Computed values

Formula, Case, Theory, Remark, Result
InGaZnO₄ quenched into the amorphous state at 270 K ps⁻¹, "Ga atom (bonded to 4 O; 3.79 Å from the defect) at an O vacancy holding one H (charge -1; as H on metal; the missing O was bonded to 2 In, 1 Ga and 1 Zn; nearest metals In at 1.9 Å, Ga at 1.9 Å, Zn at 2.0 Å, In at 2.7 Å and Ga at 3.6 Å)", LAK on r2SCAN geometries, "such values missed their lab check; a learned potential made the glass; it may ionize in a larger cell; metals trap two of the electrons, and in HSE06 such forms are almost never as stable as charge +1", quadrupole coupling C_Q of ⁷¹Ga -16.0 MHz
"hydroxylated (101) surface of α-cristobalite SiO₂, 4.9 OH nm⁻², all single silanols", "reaction O-HfBr3* + H2O + H2O → O-HfBr2(OH)* + HBr + H2O (co-reactant's ligand exchange; following O-H* + HfBr4 → O-HfBr3* + HBr; the grafted Hf is bonded to one O and one OH of the surface), A = 1.63 nm² per surface cell", r2SCAN+rVV10, the saddle covers only part of the step, Bader charge of the reacting Hf atom at the transition state 2.56 e; Bader charge of the reacting Br atom at the transition state -0.69 e
Langmuir–Hinshelwood step RuOF₄* + AlH₃* → AlH₃F* + RuOF₃* on Ru(0001), -, harmonic transition-state theory on optB88-vdW//rev-vdW-DF2, the same calculation in rev-vdW-DF2 missed its lab check on barriers, "log10 of the forward rate constant in s⁻¹ (200 °C, per site at unit coverages) 10.7; log10 of the forward rate constant in s⁻¹ (300 °C, per site at unit coverages) 10.9; log10 of the forward rate constant in s⁻¹ (400 °C, per site at unit coverages) 11.1; log10 of the backward rate constant in s⁻¹ (300 °C, per site at unit coverages) -9.6"
Si(001)-2×1 with adsorbed H on all spectator sites, "band of the umbrella of GeH3 bonded to Ge (2 modes per cell) at the reacting site after the step Ge2H6(g) → GeH3* + GeH3* (at the two atoms of one dimer (bare Ge and bare Ge)), in-plane cell area of 2.4 nm²", rev-vdW-DF2, the product may have lower forms, harmonic wavenumber (intensity-weighted mean) 739 cm-1
reaction Mo(N(CH3)2)4* + H* → Mo(N(CH3)2)3* + HN(CH3)2* on Mo(110) precovered with 11.4 H per nm², in-plane cell area 1.75 nm², r2SCAN+rVV10//rev-vdW-DF2, the same calculation in rev-vdW-DF2 missed its lab check on clean surfaces' barriers; the clean surface's cell may differ in width, "energy of the transition state less that on the clean surface, both relative to the gas 1.13 eV"
amorphous HfO2 with 6.7 OH per nm², "reaction O-H* + Hf(MeCp)2Me2 → O-Hf(MeCp)2Me* + CH4 (Hf(MeCp)2Me2 = dimethylbis(methylcyclopentadienyl)hafnium), 1.19 nm² cell, gas at 10 Pa", transition-state theory on optB88-vdW//r2SCAN+rVV10, "r2SCAN+rVV10 missed its lab check on sticking probabilities; a higher saddle may lie on the way; an approximate top, which may be no true saddle; crowded by its periodic images; one patch of a glass that a learned potential made", Arrhenius activation energy of the reaction from the adsorbed state (250 °C) 0.88 eV; log10 of the rate constant of the reaction from the adsorbed state in s⁻¹ (250 °C) 2.6
clean Pt(111) surface, "reaction HfCpCl3 → HfCl3* + C5H5* (HfCpCl3 = trichloro(cyclopentadienyl)hafnium), A = 1.07 nm² per cell", optB88-vdW//r2SCAN+rVV10, not checked against measurements; its electronic state is in doubt, reaction energy (from the separated reactants to the adsorbed products) -2.91 eV
Si-terminated TaSi₂(101̄2) slab with F substituted at one Si site 0.4 Å below the surface, F shifts off the site during geometry optimization, RPBE on rescaled rev-vdW-DF2 geometries, the same calculation in rev-vdW-DF2 missed its lab check on pure metals, "substitution energy (F taken from gaseous HF minus ½ H2, Si returned to solid Si) -0.52 eV; segregation energy (from the like site 4.2 Å deep, negative if this site is favored) -3.90 eV"